DFT results

rev-vdW-DF2 run on *TiI4 + *AlI2 → *AlI3 + *TiI3 on Al-terminated Al3Ti(110) (remark: close to its periodic image, so may depend on the cell's size; further bonds break past the saddle) finished: stretched Ti-I bond length in the TS geometry (bond breaking) = 3.42 Å, I···Al distance in the TS geometry (bond making) = 2.75 Å, absolute value of the transition-state imaginary frequency, frozen slab = 13 cm^-1, net Bader charge on the adsorbate in the activated complex = -1.85 e, ZPE(TS) − ZPE(reactant state) = -0.01 eV
rev-vdW-DF2 run on TiI3* → TiI2* + I* on Si-terminated TiSi(210) (b < c < a) finished: stretched Ti-I bond length in the TS geometry (bond breaking) = 4.61 Å, absolute value of the transition-state imaginary frequency, frozen slab = 11 cm^-1, net Bader charge on the adsorbate in the activated complex = -0.35 e, ZPE(TS) − ZPE(reactant state) = -0.01 eV